Calculated properties

HSE predicts that TlGaF₆ (space group R3̄) has a volume of 14.3 Å³ per atom. HSE gives LiZn₂GaS₄ (space group I4̄2m) (biaxial ε_∥ = -0.8%, (100) plane) a volume of 19.8 Å³ per atom. GGA-PBEsol predicts that Mn₃Al₃SiGe₂ (space group Amm2) has a volume of 12.5 Å³ per atom. PET-MAD-S 1.6 (machine-learned potential) gives Sc₆SiTe₄S (space group C2/m) a volume of 23.5 Å³ per atom. r²SCAN predicts that half-Heusler YNiBi (space group F4̄3m) (biaxial ε_∥ = +2%, (001) plane) has a volume of 23.1 Å³ per atom. PET-OMAD-S (machine-learned potential) predicts that La₂Ni₄Sb₂CN (space group C2/m) (+1.5% uniaxial deformation along [010]) has a volume of 16.3 Å³ per atom. WC gives Sn₃SeTe₂ (space group P3̄m1) a volume of 29.3 Å³ per atom. GGA-PBEsol gives IrAl₂ (space group Fm3̄m) (-1% uniaxial deformation along [111]) a volume of 16.7 Å³ per atom.